First-principles data

PBEsol gives cubic perovskite BaNbO₃ a density of states within about 0.2 eV of the Fermi level of 0.244 states/eV per atom, a Drude plasma energy (mean over directions) of 4.772 eV and a resistivity times mean free path, ρλ (mean over directions) of 15.09 10⁻¹⁶ Ω m².
PBEsol gives Na₂NiZnO₄ [P2/m] ([100] axis strained uniaxially by -2.4%) a density of states within about 0.2 eV of the Fermi level of 0.402 states/eV per atom, an energy relative to the unstrained cell of 3.565 meV/atom and a uniaxial stress, positive in tension of -4.638 GPa.
rVV10 gives AuGaSSe [R3m] (cell parameters taken from InGaSSe) a density of states within about 0.2 eV of the Fermi level of 0.673 states/eV per atom.
LDA predicts that Mo₂Ge [I4/mmm] has a density of states within about 0.2 eV of the Fermi level of 0.653 states/eV per atom and a mean Fermi velocity of 4.580 10⁵ m/s.
LDA gives CoSn2 [I4/mcm] (+2.4% uniaxial strain along [100]) a density of states within about 0.2 eV of the Fermi level of 0.472 states/eV per atom, an energy relative to the unstrained cell of 6.063 meV/atom and a uniaxial stress, positive in tension of 4.639 GPa.
optB88-vdW gives HfNbTi2C4 [Cmmm] a density of states within about 0.2 eV of the Fermi level of 0.261 states/eV per atom.
vdW-DF2 gives ZnCdO2 [P4/mmm] a density of states within about 0.2 eV of the Fermi level of 0.160 states/eV per atom and a mean Fermi velocity of 2.259 10⁵ m/s.
LDA gives Hf₂GaC [R3m] a density of states within about 0.2 eV of the Fermi level of 0.280 states/eV per atom, a mean Fermi velocity of 5.791 10⁵ m/s and an energy relative to the P63/mmc structure of 32.40 meV/atom.
LDA gives AgScGa [P6₃/mmc] a density of states within about 0.2 eV of the Fermi level of 0.666 states/eV per atom.
HSE06 gives HfZr2MoN4 [P2/m] a density of states within about 0.2 eV of the Fermi level of 0.161 states/eV per atom.
r2SCAN predicts that Zr2C [P-3m1] has a density of states within about 0.2 eV of the Fermi level of 0.609 states/eV per atom and a mean Fermi velocity of 3.282 10⁵ m/s.
LDA gives NbWS₄ [Amm2] a density of states within about 0.2 eV of the Fermi level of 0.440 states/eV per atom.